{"compound": "Nb-Ga compound NbGa", "space_group": "Cmcm", "method": "r²SCAN", "lowest optical-branch frequency at the BZ center (negative for an imaginary mode) [cm^-1]": 96.88}